Computed values

Q: What does ωB97M-V/SMD//B3LYP-D4 with no outer waters and a literature proton hydration energy give for the acid dissociation [Ru(C₂H₃N₃)(H₂O)₅]²⁺ ⇌ [Ru(C₂H₂N₃)(H₂O)₅]⁺ + H⁺ in water (ligand, in any protonation state: 1,2,4-triazole) (remark: this method missed its lab check; the method's mean absolute error on like measurements is 4.1 log units)?
A: The pK_a at 25 °C is 4.8 and the standard molar Gibbs energy of reaction at 25 °C is 27.3 kJ/mol.

Q: What does ωB97M-V/SMD//B3LYP-D4 with no outer waters and a literature proton hydration energy give for the formation of neutral [Pt(OH)₂(H₂O)₂] and H⁺ from the [Pt(OH)(H₂O)₃]⁺ cation in water (remark: this method missed its lab check; the method's mean absolute error on like measurements is 4.1 log units)?
A: The pK_a at 25 °C is 1.3 and the standard molar Gibbs energy of reaction at 25 °C is 7.7 kJ/mol.

Task: estimate the LC-ωPBE-D3(BJ)/SMD//B3LYP-D4 with no outer waters and a literature proton hydration energy result for the aqueous equilibrium [Zr(H3SiO4)(OH)3(H2O)2] ⇌ [Zr(H3SiO4)(OH)4(H2O)]⁻ + H⁺ (ligand, in any protonation state: silicate) (remark: the same calculation in ωB97M-V/SMD missed its lab check; the method's mean absolute error on like measurements is 4.1 log units).
Answer: pK_a at 25 °C 10.5

Task: estimate the DLPNO-CCSD(T)/CBS//B3LYP-D4 plus ωB97M-V/SMD solvation with no outer waters and a literature proton hydration energy result for the ionization equilibrium [ZnF(H₂O)₅]⁺ ⇌ H⁺ + [ZnF(OH)(H₂O)₃] + H₂O in aqueous media (remark: the same calculation in ωB97M-V/SMD missed its lab check; the method's mean absolute error on like measurements is 4.4 log units).
Answer: pK_a at 25 °C 7.9

Q: What does PBE0-D3(BJ)/SMD//B3LYP-D4 with 12 explicit outer waters give for the aqueous equilibrium [Ce(OH)(H2O)7]³⁺ ⇌ [CeO(H2O)6]²⁺ + H2O + H⁺ (remark: the same calculation in ωB97M-V/SMD missed its lab check; the method's mean absolute error on like measurements is 2.2 log units)?
A: The pK_a at 25 °C is -2.5.

Q: What does r2SCAN-D4/SMD//B3LYP-D4 with no outer waters and a literature proton hydration energy give for the deprotonation of aqueous [Ga(NH₃)₃(H₂O)₃]³⁺ to give [Ga(NH₃)₃(OH)(H₂O)₂]²⁺ and H⁺ (remark: the same calculation in ωB97M-V/SMD missed its lab check; the method's mean absolute error on like measurements is 4.0 log units)?
A: The pK_a at 25 °C is -0.7.

Q: What does r2SCAN-D4/SMD//B3LYP-D4 with no outer waters and a literature proton hydration energy give for the aqueous equilibrium [Ga(C3H4N2)(H2O)5]³⁺ ⇌ [Ga(C3H4N2)(OH)(H2O)4]²⁺ + H⁺ (ligand, in any protonation state: pyrazole) (remark: the same calculation in ωB97M-V/SMD missed its lab check; the method's mean absolute error on like measurements is 4.0 log units)?
A: The pK_a at 25 °C is -3.2.

Task: estimate the PBE0-D3(BJ)/SMD//B3LYP-D4 with 12 explicit outer waters result for the aqueous equilibrium [SiF2(OH)3]⁻ ⇌ [SiO2F2]²⁻ + H2O + H⁺ (remark: the same calculation in ωB97M-V/SMD missed its lab check; the method's mean absolute error on like measurements is 2.2 log units).
Answer: pK_a at 25 °C 7.7